{"compound": "CaTaNO2", "space_group": "I4/mcm", "system": "(100) surface, 5.4 Å film", "method": "GGA-PBEsol", "calculated direct gap Eg,dir [eV]": 2.419, "observed": "bulk CaTaNO2 (Pnma): optical gap = 2.4 eV (powder, diffuse reflectance onset)"}
{"compound": "K6AsBi", "space_group": "P-6m2", "method": "WC", "remark": "doubtful: the gap is so narrow that the bands may be crossed or inverted", "calculated direct gap Eg,dir [eV]": 0.142}
{"compound": "C1 Cs1 N1 Se1 (1 0 0)", "space_group": "Pnma", "system": "film thickness 4.0 Å", "method": "HSE06", "calculated direct gap Eg,dir [eV]": 4.778}
{"compound": "Be1 K2 O2 (0 1 0)", "space_group": "P2₁/c", "system": "film thickness 8.6 Å", "method": "HSEsol", "calculated direct gap Eg,dir [eV]": 3.352}
{"compound": "pyrite-type SiN₂ (0 0 1)", "system": "film thickness 8.9 Å", "method": "HSE06", "calculated direct gap Eg,dir [eV]": 4.813}
{"compound": "Ag2 Se3 Sn1 (0 1 0)", "space_group": "Fdd2", "system": "film thickness 19.2 Å", "method": "N12-SX", "calculated direct gap Eg,dir [eV]": 0.947}
{"compound": "Ag1 Rb1 S3", "system": "(001) slab, about 10 Å thick, orientation given in the ordered crystal's axes, with selenium in place of the outermost sulfur", "method": "GGA-PBEsol", "calculated direct gap Eg,dir [eV]": 1.374}
{"compound": "KAsF6", "space_group": "C2/m", "system": "(010) surface, 15.4 Å film", "method": "HSE06", "calculated direct gap Eg,dir [eV]": 8.308}
{"compound": "Al2 Se5", "space_group": "C2/m", "system": "2D form, 1L", "method": "HSE06+D3", "calculated direct gap Eg,dir [eV]": 2.572, "hole effective mass mh* harmonically averaged over directions [m_e]": 0.475}
{"compound": "ordered K₀.₆Na₀.₄I", "space_group": "Immm", "method": "GGA-PBEsol", "calculated direct gap Eg,dir [eV]": 3.650}
{"compound": "As2 Ba4 O1 (1 0 0)", "space_group": "I4mm", "system": "film thickness 5.1 Å", "method": "N12-SX", "calculated direct gap Eg,dir [eV]": 1.111}
{"compound": "Cd3 S3 Te1 Zn1 (112̄0)", "space_group": "P3m1", "system": "film thickness 6.2 Å", "method": "HISS", "calculated direct gap Eg,dir [eV]": 3.002}
{"compound": "Li1 S2 Sn1 (101̄0)", "space_group": "R3̄m", "system": "film thickness 8.7 Å", "method": "HSE06", "calculated direct gap Eg,dir [eV]": 1.239}
{"compound": "Cd1 Mg1 Te5 Zn3 (112̄0)", "space_group": "R3m", "system": "film thickness 4.4 Å", "method": "HSE06", "calculated direct gap Eg,dir [eV]": 3.178}
{"compound": "Ga2 S1 Se1 Te1 (0 1 0)", "space_group": "Cc", "system": "film thickness 10.3 Å", "method": "HSE06", "calculated direct gap Eg,dir [eV]": 1.847}
{"compound": "As1 Se3 Ti3 (0001)", "space_group": "P6₃/m", "system": "film thickness 3.5 Å", "method": "HSE06", "calculated direct gap Eg,dir [eV]": 0.959}
{"compound": "C1 N1 Na1 S1 (1 1 0)", "space_group": "Pnma", "system": "film thickness 9.6 Å", "method": "TASK", "calculated direct gap Eg,dir [eV]": 4.882}
{"compound": "Al3 As2 In1 N2 (112̄0)", "space_group": "P3m1", "system": "film thickness 7.3 Å", "method": "HSE12s", "calculated direct gap Eg,dir [eV]": 1.248}
{"compound": "Cs2 Pd1 S2 (0 1 0)", "space_group": "Immm", "system": "film thickness 14.7 Å", "method": "HSE06", "calculated direct gap Eg,dir [eV]": 1.967}
{"compound": "ordered Mg₀.₅Hg₀.₅Se (1 1 0)", "space_group": "I4̄2d", "system": "film thickness 8.5 Å", "method": "HSE06", "calculated direct gap Eg,dir [eV]": 2.344}
{"compound": "Rb2HgO2", "space_group": "I4/mmm", "system": "(110) surface, 11.6 Å film", "method": "HSE12s+SOC", "calculated direct gap Eg,dir [eV]": 3.687}
{"compound": "Ag1 Ba2 Li1 P2 (112̄0)", "space_group": "P6̄m2", "system": "film thickness 4.4 Å", "method": "r2SCAN+D3(BJ)-ATM+SOC", "calculated direct gap Eg,dir [eV]": 0.861}
{"compound": "Bi1 H1 O6 Se2", "space_group": "Cmc2₁", "system": "2D form, 3-layer", "method": "HSE06+D3(BJ)", "calculated direct gap Eg,dir [eV]": 3.642}
{"compound": "Cd1 Hg4 S2 Se3", "space_group": "I4̄m2", "method": "HSE06", "calculated direct gap Eg,dir [eV]": 0.249}
{"compound": "Ge1 Hg1 Rb2 Se4", "space_group": "I4̄2m", "method": "r2SCAN+D3(BJ)+SOC", "calculated direct gap Eg,dir [eV]": 2.065}
{"compound": "Bi1 Br1 Ca4 Te2 (1 0 0)", "space_group": "I4/mmm", "system": "film thickness 9.4 Å", "method": "GGA-PBEsol", "calculated direct gap Eg,dir [eV]": 1.085}
{"compound": "ordered Ba₀.₅Ca₁.₅Ge (1 1 0)", "space_group": "Pmc2₁", "system": "film thickness 8.6 Å", "method": "HSE06", "calculated direct gap Eg,dir [eV]": 0.474}
{"compound": "Be1 K4 P2 (112̄0)", "space_group": "R3̄m", "system": "film thickness 11.0 Å", "method": "GGA-PBEsol", "calculated direct gap Eg,dir [eV]": 0.716}
{"compound": "lithium cadmium borate (0 0 1)", "space_group": "P1̄", "system": "film thickness 5.5 Å", "method": "HSE06", "calculated direct gap Eg,dir [eV]": 4.955}
{"compound": "RbMgBi", "space_group": "P4/nmm", "system": "(100) surface, 9.9 Å film", "method": "LDA", "calculated direct gap Eg,dir [eV]": 0.428}
{"compound": "Ga2 Ge1 Se1 (1 1 0)", "space_group": "I4̄2d", "system": "film thickness 6.1 Å", "method": "HISS", "calculated direct gap Eg,dir [eV]": 1.003}
{"compound": "Al1 As1 Cd1 Se1 (112̄0)", "space_group": "R3m", "system": "film thickness 4.1 Å", "method": "HSE06", "calculated direct gap Eg,dir [eV]": 3.087}